Crystal & Space group & Case & Theory & Remark & ⁶⁹Ga isotropic hyperfine coupling [MHz] & Anisotropic part (A∥ − a_iso)/2 of the ⁶⁹Ga hyperfine interaction [MHz] \\
\hline
zinc-blende GaAs & F-43m & substitutional sulfur impurity at the arsenic site next to a substitutional oxygen impurity at the arsenic site (S_As–O_As), charge +1, spin 1/2, about Cs symmetry, nucleus: Ga with 2 As at 2.48 Å and 1 S at 2.50 Å, with the most spin & PBEsol on HSE06 geometries & this charge is never the stable one; the isotropic part lacks core polarization & 2034 & 60.9 \\
zinc-blende GaP & F-43m & O on P's site next to a vacancy of Ga, charge -1, spin 1/2, about C1 symmetry, nucleus: Ga with 4 P at 2.34 to 2.38 Å, 2.34 Å from the atom with the most spin & DD-PBE0 on HSE06 geometries & the isotropic part lacks core polarization & -32.0 & 1.40 \\
wurtzite GaN & - & fluorine interstitial defect next to a substitutional cadmium impurity at the gallium site (Fᵢ–Cd_Ga), charge -1, spin 1/2, about C1 symmetry, nucleus: Ga with 4 N at 1.94 to 1.96 Å, 1.96 Å from the atom with the most spin & HSE06 & the isotropic part lacks core polarization & -88.2 & -1.90 \\
β-Ga2O3 & C2/m & Zn on Ga's site next to interstitial H, charge +1, spin 1/2, on the Ga site with 4 O at a mean 1.84 Å, about C1 symmetry, nucleus: Ga with 4 O at 1.81 to 1.86 Å, 3.3 Å from the atom with the most spin & DD-PBE0 on HSE06 geometries & the isotropic part lacks core polarization & -26.0 & 0.47 \\
wurtzite AlN & - & substitutional gallium impurity at the aluminum site next to a substitutional boron impurity at the aluminum site (Ga_Al–B_Al), charge +1, spin 1/2, about C1 symmetry, nucleus: Ga with 4 N at 1.93 to 2.04 Å, part of the defect, 3.74 Å from the atom with the most spin & HSE06 & the isotropic part lacks core polarization & -0.89 & 0.35 \\
InGaZnO₄ & P2/m & substitutional lithium impurity at the zinc site next to a substitutional hafnium impurity at the indium site (Li_Zn–Hf_In), Ga and Zn ordered in rows, charge +1, spin 1/2, on the In site with 6 O at a mean 2.19 Å, about C1 symmetry, nucleus: Ga with 5 O at 1.86 to 2.11 Å, 1.97 Å from the atom with the most spin, the lower in isotropic coupling's size of 2 such & DD-PBE0 on HSE06 geometries & the isotropic part lacks core polarization & -64.5 & -1.02 \\
rutile (TiO₂) & - & vacant oxygen site next to a substitutional gallium impurity at the titanium site (Va_O–Ga_Ti), charge +2, spin 1/2, about C1 symmetry, nucleus: Ga with 5 O at 1.84 to 2.02 Å, part of the defect, 2.02 Å from the atom with the most spin & r2SCAN on HSE06 geometries & the isotropic part lacks core polarization; in a test radical the isotropic part was over 25% off the all-electron value & -62.4 & -1.91 \\
HfZrO4 & Pc & Ga on Hf's site next to Y on Hf's site, polar orthorhombic phase, Hf and Zr in alternate (001) planes, charge -1, spin 1/2, about C1 symmetry, nucleus: Ga with 6 O at 1.95 to 2.10 Å, part of the defect, 1.95 Å from the atom with the most spin & r2SCAN on HSE06 geometries & a lower, rearranged state exists; the isotropic part lacks core polarization; in a test radical the isotropic part was over 25% off the all-electron value & -101 & -1.00 \\
rock-salt MgO & - & substitutional gallium impurity at the magnesium site next to a substitutional gallium impurity at the magnesium site (Ga_Mg–Ga_Mg), charge +1, spin 1/2, about C2v symmetry, nucleus: Ga with 6 O at 2.07 to 2.27 Å, part of the defect and with the most spin & r2SCAN on HSE06 geometries & this charge is never the stable one; the isotropic part lacks core polarization; in a test radical the isotropic part was over 25% off the all-electron value & 7484 & 5.37 \\
rutile SnO₂ & - & substitutional indium impurity at the tin site next to a substitutional gallium impurity at the tin site (In_Sn–Ga_Sn), charge -1, spin 1/2, about Cs symmetry, nucleus: Ga with 6 O at 1.91 to 2.13 Å, part of the defect, 2.13 Å from the atom with the most spin & HSE06 & the isotropic part lacks core polarization & -35.8 & 0.23 \\
baddeleyite (ZrO₂) & - & substitutional nitrogen impurity at the oxygen site next to a substitutional gallium impurity at the zirconium site (N_O–Ga_Zr), charge -1, spin 1/2, on the O site with 3 Zr at a mean 2.09 Å, about C1 symmetry, nucleus: Ga with 5 O at 1.93 to 2.16 Å and 1 N at 1.98 Å, part of the defect, 1.98 Å from the atom with the most spin & r2SCAN on HSE06 geometries & this charge is never the stable one; the isotropic part lacks core polarization; in a test radical the isotropic part was over 25% off the all-electron value & -159 & 2.03 \\
alpha-Al2O3 & R-3c & Ga on Al's site next to a vacancy of O, charge +1, spin 1/2, about C1 symmetry, nucleus: Ga with 5 O at 1.90 to 2.06 Å, part of the defect and with the most spin & r2SCAN on HSE06 geometries & this charge is never the stable one; the isotropic part lacks core polarization; in a test radical the isotropic part was over 25% off the all-electron value & 1298 & 56.8 \\